Calculated properties

We ran MN12-SX on rhombohedral MgY2SiO6 (R-3) (remark: doubtful) and found that its orientationally averaged effective hole mass (harmonic average) is 1.957 m0.
We ran r2SCAN meta-GGA on Au2CdGeTe4 (Amm2) and found that its density of states N(E) averaged over approximately EF ± 0.2 eV is 0.391 states/eV per atom.
We ran HSE06 hybrid DFT on orthorhombic Ag3AsS4 (silver thioarsenate) (Pmn2_1) (at 1 GPa) and found that its calculated direct gap Eg,dir is 1.746 eV.
We ran SevenNet-0 (machine-learned potential) on NaVO2 (P2/c) and found that its Voigt–Reuss–Hill shear modulus is 50.10 GPa, its VRH Young's modulus is 128.9 GPa, its ω_max(Γ) of the simulation cell is 569.8 cm⁻¹, its Poisson's ratio (Hill) is 0.286, its polycrystalline P-wave velocity is 6.496 km s⁻¹ and its isotropic aggregate VS is 3.556 km s⁻¹.